Q: What does DD-r2SCAN give for Co on Si's site in 3C-SiC [F-43m] (net spin 1 μB at charge 0 and 2 μB at charge -1, in a metastable form at charge -1) (remark: such barriers missed their lab check, and real ones can be far lower)?
A: The Marcus electron-capture barrier, q = 0 is 0.42 eV and the activation barrier for capture of a hole at charge -1, Marcus model is 1.04 eV.

Task: estimate the HISS result for a Tc substitutional on Zr in m-zirconia (M_tot = 2 μ_B at q = -3, M_tot = 1 μ_B at q = -4, metastable state at q = -3) (remark: one charge is never the lowest (negative U); the carrier changes its orbital on the way; one vibration describes it poorly; such barriers missed their lab check, and real ones can be far lower).
Answer: Marcus electron-capture barrier, q = -3 0.12 eV

Q: What does transition-state theory with Eckart tunneling on r2SCAN-D4//ωB97X-D3(BJ) give for the gas-phase reaction (EtCp)Rh(CO)₂ + HBr → RhBr(CO)2 + EtCpH (EtCpH: 1-ethylcyclopentadiene) (remark: the same calculation in ωB97M-V missed its lab check on rates)?
A: The log10 rate constant (cm3 molecule-1 s-1, 100 °C, high-P limit) is -22.5, the log10 rate constant (cm3 molecule-1 s-1, 200 °C, high-P limit) is -20.6, the log10 rate constant (cm3 molecule-1 s-1, 300 °C, high-P limit) is -19.4 and the log10 rate constant (cm3 molecule-1 s-1, 400 °C, high-P limit) is -18.5.

Task: estimate the r2SCAN+rVV10 result for free-standing GeO2(001) (α-PbO2-type parent phase, Pbcn, No. 60, thickness of 6 cation layers) (orientation referred to a 4.3 Å × 5.3 Å × 4.8 Å cell, 2×1 periodic cell, after adsorption of 5 H2O per 46 Å² on each face) (remark: not checked against measurements).
Answer: expansion (+) or contraction (−) of the 1–2 cation layer spacing relative to bulk (numbering starts at the outermost layer, both faces averaged) 1.3 %, expansion (+) or contraction (−) of the 2–3 cation layer spacing relative to bulk (numbering starts at the outermost layer, both faces averaged) -0.2 % and expansion (+) or contraction (−) of the 3–4 cation layer spacing relative to bulk (numbering starts at the outermost layer, both faces averaged) 0.1 %

Q: What does PBEsol on HSE06 geometries give for a Cr substitutional on Hf in ordered Hf0.5Zr0.5O2 [Pc, monoclinic] (polar orthorhombic phase, Hf and Zr in alternate (001) planes, charge +1, spin 1/2, about C1 symmetry, nucleus: Zr with 7 O at 2.03 to 2.30 Å, 3.33 Å from the atom with the most spin) (remark: may be spin-contaminated)?
A: The net unpaired spin inside the atomic Voronoi polyhedron is 0.007 electrons.

Task: estimate the RPBE at r2SCAN's lattice result for a Si substitutional on Y neighboring a missing O atom in cubic yttrium oxide (C1-symmetric defect with net charge -1).
Answer: mean Si–O distance (defect Si to 2 O neighbours) 1.742 angstrom

Task: estimate the LAK on r2SCAN geometries result for an O atom (bonded to 2 Ga; to 2 Ga and 1 Zn without the defect; 1.60 Å from the defect) at interstitial H (charge +1; as a hydroxyl; nearest metals Ga at 2.3 Å, Ga at 2.5 Å, Ga at 2.5 Å, Ga at 2.7 Å and Zn at 2.8 Å) in amorphous GaZnO_x (Ga/Zn = 2/1) (remark: such values missed their lab check; a learned potential made the glass; includes a lasting rearrangement of the glass; the sign means little, as η is near 1).
Answer: ¹⁷O QCC (C_Q) 3.46 MHz

Q: What does DFT (PBEsol) give for the band of the S-H stretch of hydrogen-bonded SH2 bonded to Zn (the lower in wavenumber of 2 such; one mode per cell) at the reacting site before the step S-H* + MoO2Cl2 → S-MoO2Cl* + HCl on zinc-blende ZnS(110) with 1 ML of H2S (one per surface Zn), one-third dissociated into SH and H (1.2 nm² supercell) (remark: not checked against measurements; rough, from few k-points)?
A: The IR intensity per cell summed over both in-plane directions is 2400 km/mol.

Q: What does DD-PBE0 on HSE06 geometries give for Cl on O's site next to Ge on Al's site in α-Al2O3 [R-3c] (charge +1, spin 1/2, about C1 symmetry, nucleus: O with 3 Al at 1.86 to 1.98 Å and 1 Ge at 1.95 Å, 1.95 Å from the atom with the most spin) (remark: this charge is never the stable one; the sign means little, as η is near 1)?
A: The ¹⁷O NQCC is 2.61 MHz.

Q: What does r2SCAN on HSE06 geometries give for a La substitutional on Hf neighboring a W substitutional on Hf in monoclinic hafnium oxide (charge -1, spin 1, about C1 symmetry, nucleus: O with 1 W at 2.00 Å, 1 Hf at 2.03 Å and 1 La at 2.41 Å, 2.0 Å from the atom with the most spin)?
A: The ¹⁷O NQCC is -2.86 MHz and the net unpaired spin inside the atomic Voronoi polyhedron is 0.067 electrons.

Q: What does PBEsol ΔSCF on r2SCAN+rVV10 geometries give for a Hf atom (in C8H25HfN4; bonded to 4 N, and to 2 O of the surface) of reacted Hf(NMe2)4 (turned into C8H25HfN4 (with H from the slab, on In and O)) on bixbyite-phase In2O3(111) after hydroxylation, with 3.4 OH/nm² in bridging positions (at a coverage of 0.56/nm²) (remark: not checked against measurements; other products may be lower; less sure for a transition metal in a compound)?
A: The change in hafnium 4f7/2 binding energy from Hf bound to 4 N in tetrakis(dimethylamino)hafnium gas is -0.20 eV.

Q: What does r2SCAN+rVV10 give for wurtzite Ga0.67Sc0.33N(0001) sandwiched between short-circuited Hf(0001) electrodes (d = 8 cation planes, chain-ordered alloy, hcp Hf electrode strained to the film, single polar domain, plane numbering starting from the interface P points away from) (remark: not checked against measurements; an interface reacted)?
A: The local density of states at the Fermi energy in cation plane 7 is 0.088 per eV per cation and the local density of states at the Fermi energy in cation plane 8 is 0.28 per eV per cation.